formula	case	theory	ΔE_sub [eV]
L10 RhV	Zr_V, substitution level 1/16	vdW-DF3-opt2	-0.5